{"formula": "AlN(0001) with a 3:4 ratio of adsorbed F to top-layer Al", "case": "surface Al atom (bonded to 3 N, and to Cl of the adsorbate; 1.7 Å below the adsorbate-free surface's top heavy atom; one of 2 alike) beside intact adsorbed AlCl3, coverage 1.00 per nm²", "xc": "PBEsol ΔSCF on r2SCAN+rVV10 geometries", "remark": "its lab check passed, but had no case like this; the slab has an unscreened polarization field; partly dissociated, with a bond stretched by over 18%; the slab's own field lowers the top's lines by roughly 0.55 eV against the substrate's; its calibration, in a metal, may not carry over; at best metastable, as a reacted form is lower; a bond of the surface opens", "binding energy Eb of the aluminum 2p3/2 level with respect to the vacuum level of the surface without adsorbates (calibrated to one measured line) [eV]": 80.02}
{"formula": "hydroxylated α-Al2O3(1-102), with 4.1 terminal OH and 4.1 bridging OH per nm²", "case": "surface Al atom (bonded to 6 O; 1.7 Å below the adsorbate-free surface's top heavy atom) beside reacted HBr (split into Br (on Al) and H (on O)), coverage 0.82 per nm²", "xc": "HSE06 ΔSCF on r2SCAN+rVV10 geometries", "remark": "its lab check passed, but had no case like this; its calibration, in a metal, may not carry over; other products may be lower", "binding energy Eb of the aluminum 2p3/2 level with respect to the vacuum level of the surface without adsorbates (calibrated to one measured line) [eV]": 79.20}